Computed values

Crystal; Space group; System; Method; Remark; Result
PdP2; C2/c; -; DFT-PBEsol; -; "lattice constant a 6.780 Å; lattice constant b 5.850 Å; lattice constant c 5.860 Å; β of the conventional cell 122.0 °"
Mo2WS6; Cm; 2D slab, N = 3 layers; r²SCAN+D3(BJ); doubtful; ionization energy 5.42 eV